Within HSE, K4Y3USe8 (R-3m) is found to have a calculated band gap Eg of 1.10 eV.